Simulation summary

crystal; symmetry; system; functional; remark; result
Rb2LaBiSe4; P2/m, No. 10; zinc incorporated on the bismuth sublattice (ZnBi), 1 out of 4; HSE06; -; substitution energy 1.25 eV
GaSiO3(11-20); P-31m, No. 162; slab thickness = 4.7 Å; PET-OMAD-S (machine-learned potential); doubtful: the cells may differ in a second way, such as a distortion that only some of them made, so their differences needn't come from the stated change; E_surf 1.02 J/m^2
ZrTi5C6; C2/m; N substituting for C (site 1 of 2), 1 in 18; r2SCAN; -; "lattice parameter a 5.380 Å; unit cell dimension b 9.331 Å; c 5.378 Å; doped-site bond distance d_avg, averaged over the 6 nearest neighbours 2.199 Å; ΔV_atom/V_atom -0.377 %"
beta-SeO2; Pmc21, No. 26; titanium incorporated on the selenium sublattice (TiSe) (site 2 of 2), 1 out of 8; r2SCAN+rVV10; -; "doped-site bond distance d_avg, averaged over the 3 nearest neighbours 1.828 Å; ΔV_atom/V_atom 9.040 %"